DFT results

[ωB97M-V//ωB97X-D3(BJ)] gas-phase dissociation GeCp(OH)⁺ (rearranged) → Ge(OH) + Cp⁺ (remark: not checked against measurements): fragmentation energy at 0 K = 2.90 eV
[ωB97M-V//ωB97X-D3(BJ)] gas-phase Cl-loss channel [MgClI]⁺ → [MgI]⁺ + Cl (remark: not checked against measurements): fragmentation energy at 0 K = 2.50 eV